formula & case & functional & remark & stable charge with the Fermi level at the VBM of Si [e] & stable charge with the Fermi level at the CBM of Si [e] \\
\hline
interstitial H near the interface of SiO2 on Si(111) & 0.8 Å into the amorphous SiO2 from interface 2, bonded to 1 O at charge +1, bonded to 1 Si at charge -1 & r2SCAN & one site in one model; shallow levels aren't counted; its rebonding leaves an atom further out short of a bond & 1 & -1 \\